{"compound": "Ga2SSe2", "space_group": "Imm2, no. 44", "system": "As_Se, 1 out of 18", "method": "r2SCAN+D3(BJ)+SOC", "calculated largest gap near E_F [eV]": 1.829, "calculated energy gap between occupied and unoccupied states [eV]": 0.000}
{"compound": "Ti5Ge3", "space_group": "P-31m, no. 162", "system": "Ga_Ge, 1 out of 18", "method": "HISS", "density of states within about 0.4 eV of the Fermi energy [states/eV per atom]": 0.390}
{"compound": "VMo2TaS8", "space_group": "Imm2, no. 44", "method": "LDA", "density of states within about 0.4 eV of the Fermi energy [states/eV per atom]": 0.373, "spin polarisation near the Fermi level [%]": -2.47, "maximum spin magnetic moment on a single atom [μ_B]": 0.446}
{"compound": "tungstenite (WS2)", "space_group": "P6_3/mmc, no. 194", "system": "Si_W, 1 out of 8", "method": "r2SCAN+D3(BJ)", "unit cell dimension a [Å]": 3.195, "lattice constant c [Å]": 12.26, "mean distance between the dopant and its 6 nearest neighbours [Å]": 2.336, "change in average atomic volume [%]": 0.507}
{"compound": "BaSn3O4", "space_group": "P-62c, no. 190", "method": "MACE-MPA-0 (machine-learned potential)", "C44 [GPa]": 29.05, "Poisson's ratio from the Hill-averaged bulk and shear moduli": 0.299}
{"compound": "TaMnPd6", "space_group": "P4/mmm, no. 123", "system": "Ti_Ta, 1 out of 4", "method": "r2SCAN", "density of states within about 0.4 eV of the Fermi energy [states/eV per atom]": 0.509, "spin polarisation near the Fermi level [%]": 7.15, "net magnetic moment of the simulation cell (spin only) [μ_B]": 18.22, "maximum spin magnetic moment on a single atom [μ_B]": 4.343}
{"compound": "TiVGe(001) surface", "space_group": "I4/mmm, no. 139", "system": "slab thickness = 13.8 Å", "method": "PBEsol", "workfunction [eV]": 3.6}
{"compound": "BaAgGa3", "space_group": "I4mm, no. 107", "system": "Ga_Ag (q = 0), 25-atom supercell", "method": "HSE06", "density of states within about 0.4 eV of the Fermi energy [states/eV per atom]": 0.357}